Simulation summary

Compound  Case  Functional  Remark  Result
threefold-coordinated Si atom with one dangling bond and three N neighbours, near the interface between Si3N4 and the polar faces of Al0.25Ga0.75N  1.0 Å into the amorphous Si3N4 from interface 2, the N face, (000-1), of Al0.25Ga0.75N against Si3N4, total charge 0, reaction: Si• + H2 → Si-H + H  HISS  one path at one site in one model; the products have a lower arrangement; not checked against measurements  final-state energy relative to the isolated neutral dangling bond and gas-phase H2 0.54 eV
a Ga dangling bond (backed by three N) near the interface of HfO2 on GaN(0001)  0.7 Å into the GaN from interface 1, the Ga face, (0001), of GaN against HfO2, total charge 0, reaction: Ga• + H2 → Ga-H + H  r²SCAN+rVV10  one path at one site in one model; the end was held apart, and is no minimum; the released atom ends up bonded, not free; not checked against measurements  final-state energy relative to the isolated neutral dangling bond and gas-phase H2 0.91 eV
N dangling bond (backed by three Ga) near the interface of Al2O3 on Al0.25Ga0.75N(0001)  1.0 Å into the Al0.25Ga0.75N from interface 2, the N face, (000-1), of Al0.25Ga0.75N against Al2O3, total charge 0, reaction: N• + H2 → N-H + H  RPBE  one path at one site in one model; not checked against measurements  final-state energy relative to the isolated neutral dangling bond and gas-phase H2 0.40 eV; reaction energy for infinitely separated reactants and products -0.01 eV
dangling bond of N3≡Ga• type near the GaN(1-100)/SiO2 interface  0.7 Å into the GaN from interface 2, total charge 0, reaction: Ga• + H2 → Ga-H + H  r²SCAN+rVV10  one path at one site in one model; the end was held apart, and is no minimum; not checked against measurements  final-state energy relative to the isolated neutral dangling bond and gas-phase H2 1.18 eV
near-interface N dangling bond back-bonded to two Si and one Ga for Si3N4 on polar GaN faces  1.1 Å into the amorphous Si3N4 from interface 1, the Ga face, (0001), of GaN against Si3N4, total charge 0, reaction: N• + H2 → N-H + H  LC-ωPBE  one path at one site in one model; the released atom ends up bonded, not free; an end point may not be fully relaxed; the path dips below its end; the products have a lower arrangement; not checked against measurements  final-state energy relative to the isolated neutral dangling bond and gas-phase H2 0.73 eV
a Ge dangling bond (backed by three O) near the interface of nitrided GeO2 on Ge(001)  5.1 Å into the amorphous GeO2 from interface 1, total charge 0, reaction: Ge• + H2 → Ge-H + H  r²SCAN  one path at one site in one model; the end was held apart, and is no minimum; not checked against measurements  final-state energy relative to the isolated neutral dangling bond and gas-phase H2 1.03 eV
an N dangling bond (backed by three Ga) near the interface of Al2SiO5 on GaN(0001)  1.1 Å into the GaN from interface 2, the N face, (000-1), of GaN against Al2SiO5, total charge 0, reaction: N• + H2 → N-H + H  RPBE  one path at one site in one model; the released atom ends up bonded, not free; not checked against measurements  final-state energy relative to the isolated neutral dangling bond and gas-phase H2 0.47 eV; reaction energy for infinitely separated reactants and products 0.00 eV
a Si dangling bond (backed by three C) near the interface of SiO2 on the polar faces of 4H-SiC (model 2)  0.7 Å into the 4H-SiC from interface 1, the Si face, (0001), of 4H-SiC against SiO2, total charge 0, reaction: Si• + H2 → Si-H + H  RPBE  one path at one site in one model; the end is hardly a minimum; the same calculation in HSE06 missed its lab check  final-state energy relative to the isolated neutral dangling bond and gas-phase H2 1.59 eV
•Si≡O3 defect near the SiO2/Si(001) interface  3.1 Å into the amorphous SiO2 from interface 1, total charge 0, reaction: Si• + H2 → Si-H + H  HSE06  one path at one site in one model; the products have a lower arrangement; this method missed its lab check  final-state energy relative to the isolated neutral dangling bond and gas-phase H2 0.26 eV
•C≡Si3 defect near the Al2O3/4H-SiC(0001) interface  0.9 Å into the 4H-SiC from interface 2, the C face, (000-1), of 4H-SiC against Al2O3, total charge 0, reaction: C• + H2 → C-H + H  r²SCAN  one path at one site in one model; the released atom ends up bonded, not free; the products have a lower arrangement; the same calculation in HSE06 missed its lab check  final-state energy relative to the isolated neutral dangling bond and gas-phase H2 0.61 eV
Si dangling bond with three Si back-bonds near the SiO2/Si0.75Ge0.25(001) interface, the Si0.75Ge0.25 strained to Si  0.8 Å into the Si0.75Ge0.25 from interface 2, total charge 0, reaction: Si• + H2 → Si-H + H  RPBE  one path at one site in one model; the released atom ends up bonded, not free; an end point may not be fully relaxed; the path dips below its end; the same calculation in HSE06 missed its lab check  final-state energy relative to the isolated neutral dangling bond and gas-phase H2 0.75 eV